First-principles data

compound	space group	method	bulk modulus [GPa]
TiBiSe2	P-6m2	SevenNet-l3i5 (machine-learned potential)	59
BaCu2P2	I4/mmm	GGA-PBEsol	75
Cu5Al11	P4mm	GGA-PBEsol	104
ZnIr2Pd5	Imma	PET-MAD-S 1.6 (machine-learned potential)	193
CaZnCdTeO6	R3	GGA-PBEsol	135
Ba4Ca8Al3Pb	Cm	PET-OMat-S (machine-learned potential)	20
Ti4RuAlN2	P-6m2	GGA-PBEsol	199
LiCdInTeSe2	P1	HSE	33
MoPt3Pd3	P63/m	EAM (force field)	219
Al2BP2As	I-4m2	GGA-PBEsol	98
Cs2K2CdP2	R-3m	GGA-PBEsol	16
MoRh4	I4/mmm	PET-OMat-S (machine-learned potential)	240